Simulation summary

| Formula | Case | Functional | Remark | Result |
|---|---|---|---|---|
| bare Rh(111) | ordered monolayer of the alkyne C10H18 (R-C≡CH → RCC* + ½ H2, R = octyl), 5.36 molecules per nm², 1 per cell | rev-vdW-DF2 | - | number of gauche bonds in the tails 0 per cell; mean number of bonds to the surface 5 per molecule; mean bond length from the molecule's C to the surface's Rh 2.06 Å |
| uncoated RuAl(110) substrate | ordered monolayer of the phosphonic acid C8H19O3P (R-PO(OH)2 → RPO3* + H2, R = octyl), surface density 3.99 molecules per nm², 1 in each cell | rev-vdW-DF2 | r2SCAN+rVV10's magnetism here may be an artefact | number of gauche bonds in the tails 0 per cell; mean number of bonds to the surface 4 per molecule; mean bond length from the molecule's O to the surface's Al 1.91 Å; mean bond length from the molecule's O to the surface's Ru 2.28 Å |
| uncoated hexagonal La$_2$O$_3$ (0001) | ordered monolayer of the alcohol C10H5F17O (R-OH → RO* + H*, R = 1H,1H,2H,2H-perfluorodecyl, H* on a surface anion), surface density 3.74 molecules per nm², 2 in each cell | rev-vdW-DF2 | includes a rearrangement of the surface | number of gauche bonds in the tails 0 per cell; mean number of bonds to the surface 2.5 per molecule; mean bond length from the molecule's O to the surface's La 2.63 Å |
| 4H-SiC(0001) slab whose top Si atoms each carry one OH | ordered monolayer of the silanetriol C11H26O4Si (O-H* + R-Si(OH)3 → O-Si(OH)2R* + H2O, R = 11-hydroxyundecyl), surface density 4.07 molecules per nm², 1 in each cell | rev-vdW-DF2 | on the hexagonally stacked one of this polytype's two terraces; the silanes aren't cross-linked | number of gauche bonds in the tails 0 per cell; mean number of bonds to the surface 1 per molecule; bond length from the molecule's Si to the surface's O 1.66 Å |
| pristine m-ZrO$_2$(001) | ordered monolayer of the alcohol C8H18O (R-OH → RO* + H*, R = octyl, H* on a surface anion), surface density 3.73 molecules per nm², 1 in each cell | rev-vdW-DF2 | - | number of gauche bonds in the tails 0 per cell; mean number of bonds to the surface 2 per molecule; mean bond length from the molecule's O to the surface's Zr 2.18 Å |
| hydroxylated wurtzite ZnO(0001), with 5.6 bridging OH per nm² | ordered monolayer of the silanetriol C12H28O3Si (O-H* + R-Si(OH)3 → O-Si(OH)2R* + H2O, R = dodecyl), surface density 3.7 molecules per nm², 2 in each cell | rev-vdW-DF2 | the polar slab has an unscreened field; the silanes aren't cross-linked; protons moved, so the layer isn't quite the equation's product; includes a rearrangement of the surface | number of gauche bonds in the tails 0 per cell; mean number of bonds to the surface 2.5 per molecule; mean bond length from the molecule's Si to the surface's O 1.63 Å; mean bond length from the molecule's O to the surface's Zn 2.04 Å |
| unmodified silver (111) | ordered monolayer of the carboxylic acid C11H5F17O2 (R-COOH → RCOO* + ½ H2, R = 1H,1H,2H,2H-perfluorodecyl), surface density 2.78 molecules per nm², 1 in each cell | rev-vdW-DF2 | - | number of gauche bonds in the tails 0 per cell; mean number of bonds to the surface 3 per molecule; mean bond length from the molecule's O to the surface's Ag 2.38 Å |
| unmodified aluminum (111) | ordered monolayer of the phosphonic acid C8H19O3P (R-PO(OH)2 → RPO3* + H2, R = octyl), surface density 3.63 molecules per nm², 1 in each cell | rev-vdW-DF2 | - | number of gauche bonds in the tails 0 per cell; mean number of bonds to the surface 3 per molecule; mean bond length from the molecule's O to the surface's Al 1.86 Å |
| bare tetragonal SrTiO3(001), TiO2-ended | ordered monolayer of the alcohol C12H26O (R-OH → RO* + H*, R = dodecyl, H* on a surface anion), surface density 4.95 molecules per nm², 3 in each cell | rev-vdW-DF2 | protons moved, so the layer isn't quite the equation's product | number of gauche bonds in the tails 0 per cell; mean number of bonds to the surface 1 per molecule; mean bond length from the molecule's O to the surface's Ti 1.97 Å |
| unmodified tantalum (110) | ordered monolayer of the alkyne C20H38 (R-C≡CH → RCC* + ½ H2, R = octadecyl), surface density 5.21 molecules per nm², 2 in each cell | rev-vdW-DF2 | - | number of gauche bonds in the tails 0 per cell; mean number of bonds to the surface 6 per molecule; mean bond length from the molecule's C to the surface's Ta 2.23 Å |
| unmodified gold (111) | ordered monolayer of the thiol C6H5F9S (R-SH → RS* + ½ H2, R = 1H,1H,2H,2H-perfluorohexyl), surface density 3.43 molecules per nm², 1 in each cell | rev-vdW-DF2 | without the metal adatoms that real thiolates bind; without the herringbone reconstruction | number of gauche bonds in the tails 0 per cell; mean number of bonds to the surface 2 per molecule; mean bond length from the molecule's S to the surface's Au 2.46 Å |
| unmodified iridium (111) | ordered monolayer of the phosphonic acid C11H25O4P (R-PO(OH)2 → RPO3H* + ½ H2, R = 11-hydroxyundecyl), surface density 5.24 molecules per nm², 1 in each cell | rev-vdW-DF2 | - | number of gauche bonds in the tails 0 per cell; mean number of bonds to the surface 2 per molecule; mean bond length from the molecule's O to the surface's Ir 2.17 Å |
| uncoated TiN(100) substrate | ordered monolayer of the sulfonic acid C10H5F17O3S (R-SO3H → RSO3* + ½ H2, R = 1H,1H,2H,2H-perfluorodecyl), surface density 3.2 molecules per nm², 2 in each cell | rev-vdW-DF2 | - | number of gauche bonds in the tails 0 per cell; mean number of bonds to the surface 2 per molecule; mean bond length from the molecule's O to the surface's Ti 2.12 Å |
| uncoated GaN(10-10) substrate | ordered monolayer of the sulfonic acid C18H38O3S (R-SO3H → RSO3* + H*, R = octadecyl, H* on a surface anion), surface density 2.43 molecules per nm², 2 in each cell | rev-vdW-DF2 | - | number of gauche bonds in the tails 0 per cell; mean number of bonds to the surface 2 per molecule; mean bond length from the molecule's O to the surface's Ga 1.99 Å |
| anatase-type TiO$_2$ with a clean exposed (101) plane | ordered monolayer of the phosphonic acid C11H23O3P (R-PO(OH)2 → RPO3H* + H*, R = undec-10-enyl, H* on a surface anion), surface density 2.58 molecules per nm², 1 in each cell | rev-vdW-DF2 | - | number of gauche bonds in the tails 0 per cell; mean number of bonds to the surface 2 per molecule; mean bond length from the molecule's O to the surface's Ti 2.04 Å |
| unmodified nickel (111) | ordered monolayer of the carboxylic acid C12H24O2 (R-COOH → RCOO* + ½ H2, R = undecyl), surface density 4.81 molecules per nm², 1 in each cell | rev-vdW-DF2 | - | number of gauche bonds in the tails 0 per cell; mean number of bonds to the surface 2 per molecule; mean bond length from the molecule's O to the surface's Ni 1.94 Å |
| unmodified copper (100) | ordered monolayer of the sulfonic acid C4H10O3S (R-SO3H → RSO3* + ½ H2, R = butyl), surface density 5.26 molecules per nm², 2 in each cell | rev-vdW-DF2 | - | number of gauche bonds in the tails 0 per cell; mean number of bonds to the surface 3 per molecule; mean bond length from the molecule's O to the surface's Cu 2.10 Å |
| diamond(111), with one H on each top C atom | ordered monolayer of the alkene C10H20 (C-H* + R-CH=CH2 → C-CH2CH2R*, R = octyl), 4.56 molecules per nm², 1 per cell | rev-vdW-DF2 | - | number of gauche bonds in the tails 0 per cell; mean number of bonds to the surface 1 per molecule; bond length from the molecule's C to the surface's C 1.59 Å |
| bare CoSi2(111), ending in a Si-Co-Si trilayer | ordered monolayer of the carboxylic acid C19H38O2 (R-COOH → RCOO* + ½ H2, R = octadecyl), 3.28 molecules per nm², 2 per cell | rev-vdW-DF2 | - | number of gauche bonds in the tails 0 per cell; mean number of bonds to the surface 2 per molecule; mean bond length from the molecule's O to the surface's Si 1.83 Å; bond length from the molecule's O to the surface's Co 2.02 Å |
| bare Pt(111) | ordered monolayer of the phosphonic acid C11H25O4P (R-PO(OH)2 → RPO3H* + ½ H2, R = 11-hydroxyundecyl), 4.28 molecules per nm², 2 per cell | rev-vdW-DF2 | - | number of gauche bonds in the tails 0 per cell; mean number of bonds to the surface 2 per molecule; mean bond length from the molecule's O to the surface's Pt 2.17 Å |
| uncoated ZrN(100) substrate | ordered monolayer of the carboxylic acid C13H26O2 (R-COOH → RCOO* + ½ H2, R = dodecyl), surface density 3.18 molecules per nm², 1 in each cell | rev-vdW-DF2 | - | number of gauche bonds in the tails 0 per cell; mean number of bonds to the surface 2 per molecule; mean bond length from the molecule's O to the surface's Zr 2.21 Å |
| uncoated AlN(10-10) substrate | ordered monolayer of the carboxylic acid C12H25NO2 (R-COOH → RCOO* + H*, R = 11-aminoundecyl, H* on a surface anion), surface density 3.24 molecules per nm², 1 in each cell | rev-vdW-DF2 | - | number of gauche bonds in the tails 0 per cell; mean number of bonds to the surface 2 per molecule; mean bond length from the molecule's O to the surface's Al 1.89 Å |
| β-Mo$_2$N, clean (001) surface | ordered monolayer of the carboxylic acid C5H10O2 (R-COOH → RCOO* + ½ H2, R = butyl), surface density 3.69 molecules per nm², 2 in each cell | rev-vdW-DF2 | r2SCAN+rVV10's magnetism here may be an artefact | number of gauche bonds in the tails 0 per cell; mean number of bonds to the surface 2 per molecule; mean bond length from the molecule's O to the surface's Mo 2.12 Å |